Computed values

monoclinic TiGeO$_{4}$ [C2/m] was studied in GW (G₀W₀@HSE06), where its onset of strong absorption (10 per μm) equals 5.589 eV, its reflectance at 589 nm equals 11.85 %, its refractive index at 589 nm equals 2.050, its extinction coefficient at 589 nm equals 0.000, its refractive index at 193 nm equals 2.549 and its extinction coefficient at 193 nm equals 0.974. Within SevenNet-0 (machine-learned potential), ilmenite-type SnMgO$_{3}$ is found to have a volume of 11.7 Å³ per atom. cubic BiLu [Pm$\bar{3}$m] was studied in r2SCAN meta-GGA, where its density equals 11.46 g/cm³, its mean distance to the nearest neighbour equals 3.306 Å, its lattice constant a equals 3.817 Å and its mean distance from the Lu site to its 8 nearest neighbours equals 3.306 Å. trigonal TiNi [P31m] was studied in OFR2, where its density of states within about 0.4 eV of the Fermi level equals 1.001 states/eV per atom, its spin polarisation near the Fermi level equals 18.66 % and its largest spin moment on one atom equals 0.333 μB. Within optB86b-vdW+SOC, cubic ordered PuAs$_{0.75}$P$_{0.25}$ [Pm$\bar{3}$m] (+1.5% (001) biaxial strain) is found to have a density of states within about 0.2 eV of the Fermi level of 3.224 states/eV per atom, a largest spin moment on one atom of 4.497 μB and a largest orbital moment on one atom, in size of 2.947 μB. Within revPBE0, orthorhombic MnCdSSe [Pmm2] (spins antiparallel between neighbouring (010) planes) is found to have a largest spin moment on one atom of 4.422 μB. InSnBi [Pnma] (+1.5% biaxial strain in the (010) plane, other dimensions held) was studied in AM05, where its density of states within about 0.4 eV of the Fermi level equals 0.546 states/eV per atom. Within DFT (PBEsol), orthorhombic Ag$_{2}$Se$_{3}$ [Immm] (remark: without LO-TO splitting) is found to have a top optical phonon of 184 cm⁻¹. monoclinic C$_{10}$Br$_{8}$ [P2$_{1}$/c] was studied in rVV10, where its lowest optical phonon at the zone centre (negative if imaginary) equals 20.52 cm⁻¹. tetragonal ZnBa$_{3}$N$_{2}$O [P4/mmm] was studied in B1WC, where its calculated smallest direct gap equals 1.372 eV. Within rev-vdW-DF2, BaRh3Sn2 [P6/mmm] is found to have a density of states within about 0.2 eV of the Fermi level of 0.389 states/eV per atom. Within DFT (PBEsol), tetragonal Pt$_{4}$Fe$_{5}$ [I4/mmm] (spins antiparallel between neighbouring (001) planes) is found to have a lattice constant a of 7.811 Å, a lattice constant c of 3.822 Å, a density of 15.09 g/cm³ and a mean distance to the nearest neighbour of 2.475 Å. Pd5AuAgIn5 [Cm] (-0.5% biaxial strain in the (100) plane) was studied in PET-OMAD-S (machine-learned potential), where its energy relative to the unstrained cell equals 0.559 meV/atom and its mean in-plane stress, positive in tension equals -0.892 GPa. Within HSE06 hybrid DFT, Li2BaSnO4 [I-42m] is found to have a calculated smallest direct gap of 4.418 eV and a hole mass (harmonic mean over directions) of 1.611 m_e. Within r2SCAN+SOC, HgBe2SeTe2 [C222] is found to have a density of states within about 0.2 eV of the Fermi level of 0.021 states/eV per atom. Within PET-OMat-S (machine-learned potential), trigonal HgAsN [P3m1] (remark: doubtful: it relaxed to a cell whose proportions differ from the given one's by over 8%) is found to have an energy of formation of 0.41 eV per atom.